Simulation summary

| Compound | Case | Method | Remark | I<sub>IR</sub> per cell (E ⊥ surface) [km/mol] |
|---|---|---|---|---|
| low-cristobalite SiO<sub>2</sub>(101) (single-silanol coverage: 4.9 nm⁻²) | band of the bend of CH bonded to two C (mixed with the motion of the slab's own bonds; the 8th highest in wavenumber of 8 such; one mode per cell) at the reacting site after the step O-H* + SiPh(OMe)3 → O-SiPh(OMe)2* + MeOH, 1.6 nm² supercell | r²SCAN+rVV10 | not checked against measurements; the product may have lower forms; less sure, as it couples to atoms that were held | 1.6 |
| amorphous InGaZnO4 with 6.9 OH per nm² | band of the bend of OH bonded to two Zn (mixed with the twist of SiH2 bonded to two O; torsion of OH bonded to Si; the higher in wavenumber of 2 such; one mode per cell) at the reacting site after the step O-SiH3* + H2O → O-SiH2(OH)* + H2 (earlier: SiH3(NiPr2) binds at O-H and loses NiPr2 as HNiPr2), 1.2 nm² cell | rev-vdW-DF2 | not checked against measurements; one small patch, and a learned potential made the glass; the product may have lower forms | 8.7 |